* atomic F adsorbed on bare Si0.5Ge0.5(100), with buckled dimers (p(2×2)), surface concentration 0.82E14 cm-2: r2SCAN+rVV10 (remark: one random arrangement of the alloy) shortest bond from adsorbate F to surface Si 1.61 Å
* isolated neutral N–Ni atom pair, lowest-energy state found, zero impact parameter, as a function of c.m. collision energy: scalar-relativistic r2SCAN (remark: not checked against measurements) distance of closest approach (at 1 eV) 1.248 Å, distance of closest approach (at 3 eV) 1.194 Å, distance of closest approach (at 10 eV) 1.077 Å, distance of closest approach (at 30 eV) 0.915 Å, distance of closest approach (at 100 eV) 0.709 Å, distance of closest approach (at 300 eV) 0.538 Å
* otherwise hydrogen-covered silicon (001)-(2×1) surface with SB steps in the rebonded configuration, reaction AsH3(g) → AsH2* + H* (dissociative adsorption) at the two atoms of the upper terrace's last dimer (bare Si and bare Si), slab model with a 4.73 nm² lateral cell: transition-state theory on HSE06-D3(BJ)//r2SCAN+rVV10 (remark: r2SCAN+rVV10 missed its lab check on barriers) log10 of the rate constant of crossing the barrier in s⁻¹ (from the adsorbed state, 800 °C) 10.7, log10 of the rate constant of crossing the barrier in s⁻¹ (from the adsorbed state, 1000 °C) 11.0
* a free-standing (100) film of 5 cation layers cut from α-PbO2-type (Pbcn) TiO2, indexed on a 4.5 × 5.5 × 4.9 Å cell, bare: one-shot HSE06 on r2SCAN+rVV10 orbitals and geometries (remark: not checked against measurements; these methods wrongly put other TiO2 phases below rutile) energy relative to the bulk rutile (P42/mnm) phase 420.7 meV per cation, energy of the crystal that it was cut from relative to the bulk rutile (P42/mnm) phase -8.7 meV per cation
* the gas-phase dissociative ionization e⁻ + Ge(dmamp) → Ge⁺ + dmamp + 2 e⁻, dmamp: 1-dimethylamino-2-methyl-2-propoxo: B2GP-PLYP-D3(BJ)//ωB97X-D3(BJ) (remark: not checked against measurements) thermochemical threshold energy at 0 K 12.21 eV
* HfO2 (hafnia), primary O recoil, monoclinic baddeleyite structure, axes a < b < c, β = 99°, bonded to 4 Hf, 192-atom cell at 0 K, kicked along [0.99 -1 -0.94], 71° from pointing at a bonded neighbour, on a line that passes 0.1 Å from the O atom 3.6 Å ahead, one trajectory after a recoil of 14.3 eV: HSE06 on r2SCAN geometries (remark: not checked against measurements) energy stored in the relaxed damage 5.20 eV
* a free-standing (011) film of 8 cation layers cut from polar orthorhombic (Pca21) ZrO2, polar axis c, with 2 × (OH⁻ added on the positive face and H⁺ added on the negative face) per 38 Å² cell: r2SCAN+rVV10 (remark: not checked against measurements; sensitive to the arrangement of H; the k-mesh can miss a band edge) ionisation energy (polarization's positive face) 5.84 eV, ionisation energy (polarization's negative face) 5.28 eV, electron affinity (polarization's positive face) 2.05 eV, electron affinity (polarization's negative face) 1.49 eV, calculated band gap (counting any surface states) 3.79 eV
* a-InGaZnO (In:Ga:Zn = 5:1:3), O atom (bonded to 4 In at 2.14 to 2.26 Å), quenched, defect-free, sample ID 2: HSE06 on r2SCAN geometries (remark: such values missed their lab check; a learned potential made the glass) quadrupole coupling C_Q of ¹⁷O -2.72 MHz